Simulation summary

| crystal | space group | system | method | remark | result |
|---|---|---|---|---|---|
| orthorhombic NbZr3C4 | Cmmm | B-on-C substitution (B_C) (next to 2 Nb and 4 Zr), 6.25% B doping | DFT (r2SCAN) | - | density of states within about 0.4 eV of the Fermi energy 0.214 states/eV per atom |
| L12 TaCo3 | Pm-3m | - | hybrid DFT (HSE06) | - | density of states within about 0.4 eV of the Fermi energy 0.387 states/eV per atom |
| Y2Ge2Bi | P4/mbm | Sb substituting for Bi, 1 in 6 | hybrid DFT (HSE06) | - | density of states within about 0.4 eV of the Fermi energy 0.435 states/eV per atom |
| monoclinic Al8Mo3 | C2/m | W-on-Mo substitution (W_Mo) (11-fold site), 1/9 substitution | DFT-PBEsol | doubtful: the average over energy may be far from the value at the Fermi level itself, and can even change the other way | density of states within about 0.4 eV of the Fermi energy 0.204 states/eV per atom |
| tetragonal AgPd14Nb | P4/mmm | - | BEEF-vdW | - | density of states within about 0.4 eV of the Fermi energy 1.088 states/eV per atom |
| tetragonal Sn4Au3Sr2Ge | P-4m2 | - | optB86b-vdW | - | density of states within about 0.4 eV of the Fermi energy 0.339 states/eV per atom |
| δ′-NbN | - | Ga-on-Nb substitution (Ga_Nb), 1/24 substitution | r2SCAN+rVV10 | - | density of states within about 0.4 eV of the Fermi energy 0.235 states/eV per atom |
| monoclinic Cu3Ag5 | Cm | neutral Cu vacancy defect (Vac_Cu) (next to 8 Ag and 4 Cu), supercell of 32 atoms | hybrid DFT (HSE06) | - | density of states within about 0.4 eV of the Fermi energy 0.234 states/eV per atom |
| cubic GaAlNb6 | Pm-3 | - | DFT-PBEsol | - | density of states within about 0.4 eV of the Fermi energy 1.234 states/eV per atom; mixing enthalpy with respect to Pm-3n Nb3Al and Pm-3n Nb3Ga -2.848 meV/atom |
| trigonal TaGe2 | P3_212 | W-on-Ta substitution (W_Ta), 1/9 substitution | vdW-DF3-opt2 | - | density of states within about 0.4 eV of the Fermi energy 0.325 states/eV per atom |
| orthorhombic Rh3CoMg4Si2 | Amm2 | - | vdW-DF-cx | - | density of states within about 0.4 eV of the Fermi energy 0.460 states/eV per atom |
| monoclinic CuCo7Nb3Ti | Cm | neutral Co vacancy defect (Vac_Co) (next to 6 Co), supercell of 36 atoms | DFT (r2SCAN) | doubtful: the cells may be in different spin or electronic states, so their differences needn't come from the stated change | density of states within about 0.4 eV of the Fermi energy 1.095 states/eV per atom; spin polarisation of the electronic states near the Fermi level -9.04 %; net spin magnetisation per cell 29.29 μ_B; maximum site-projected spin moment 1.661 μ_B |
| monoclinic Sc5SiSe3S | Cm | - | AM05 | - | density of states within about 0.4 eV of the Fermi energy 0.469 states/eV per atom |
| orthorhombic Cu3Sr5 | Fmmm | Au-on-Cu substitution (Au_Cu) (site 3 of 3), 1/12 substitution | r2SCAN+D4 | - | density of states within about 0.4 eV of the Fermi energy 0.662 states/eV per atom |
| AlTi2C MAX phase | - | - | DFT (LDA) | - | density of states within about 0.4 eV of the Fermi energy 0.400 states/eV per atom |
| hexagonal In3Hf10Sb3 | P-62m | Ga-on-In substitution (Ga_In), 1/6 substitution | optB88-vdW | - | density of states within about 0.4 eV of the Fermi energy 0.619 states/eV per atom |
| trigonal CuCo | P3m1 | - | DFT-PBEsol | - | density of states within about 0.4 eV of the Fermi energy 0.806 states/eV per atom; spin polarisation of the electronic states near the Fermi level -52.23 %; maximum site-projected spin moment 1.650 μ_B |
| tetragonal Ga2IrRuSr | I-4m2 | neutral Ru-on-Ir antisite (Ru_Ir), supercell of 25 atoms | DFT-PBEsol | - | density of states within about 0.4 eV of the Fermi energy 0.789 states/eV per atom |
| monoclinic Ga8Ru3Y3 | C2/m | - | DFT (r2SCAN) | - | density of states within about 0.4 eV of the Fermi energy 0.490 states/eV per atom |
| hexagonal AuSrSi | P-6m2 | Cd-on-Au substitution (Cd_Au), 1/8 substitution | rev-vdW-DF2 | - | density of states within about 0.4 eV of the Fermi energy 0.505 states/eV per atom |
| hexagonal Co6NbTi | P-6m2 | neutral Nb-on-Co antisite (Nb_Co) (site 1 of 2), supercell of 24 atoms | AM05 | doubtful: the average over energy may be far from the value at the Fermi level itself, and can even change the other way | density of states within about 0.4 eV of the Fermi energy 1.115 states/eV per atom |
| Ta4AlSi | P4/mcc | neutral Si vacancy, 24-atom cell | HSE03 | - | density of states within about 0.4 eV of the Fermi energy 0.508 states/eV per atom |
| trigonal Si4GeSn3 | P3m1 | neutral Ge vacancy defect (Vac_Ge), supercell of 32 atoms | DFT (r2SCAN) | - | density of states within about 0.4 eV of the Fermi energy 0.185 states/eV per atom |
| V2Se3 | C2/m | - | HSE06+D3(BJ) | - | density of states within about 0.4 eV of the Fermi energy 0.229 states/eV per atom |
| tetragonal Al4Pd3Y2Mg | P-4m2 | - | AM05 | - | density of states within about 0.4 eV of the Fermi energy 0.584 states/eV per atom |
| hexagonal AlZr5C2 | P-6m2 | neutral C vacancy defect (Vac_C), supercell of 32 atoms | hybrid DFT (HSE06) | - | density of states within about 0.4 eV of the Fermi energy 0.413 states/eV per atom |
| AgNbTaS4 | - | neutral Ta vacancy defect (Vac_Ta) in a sheet, supercell of 28 atoms | optB88-vdW | - | density of states within about 0.4 eV of the Fermi energy 0.428 states/eV per atom |
| WTaS3Se | - | free-standing 2D crystal | DFT (LDA) | - | density of states within about 0.4 eV of the Fermi energy 0.420 states/eV per atom |
| monoclinic Al5Ru7Nb2 | P2/m | - | DFT (LDA) | doubtful: the average over energy may be far from the value at the Fermi level itself, and can even change the other way | density of states within about 0.4 eV of the Fermi energy 0.535 states/eV per atom |
| tetragonal Ga4Ni3IrY2 | P-4m2 | - | AM05 | - | density of states within about 0.4 eV of the Fermi energy 0.611 states/eV per atom |
| triclinic PtNb5 | P-1 | - | HSE03 | - | density of states within about 0.4 eV of the Fermi energy 0.666 states/eV per atom |
| trigonal MoW2NbTe8 | P3m1 | Al-on-W substitution (Al_W) (site 1 of 2), 1/6 substitution | hybrid DFT (HSE06) | - | density of states within about 0.4 eV of the Fermi energy 0.392 states/eV per atom |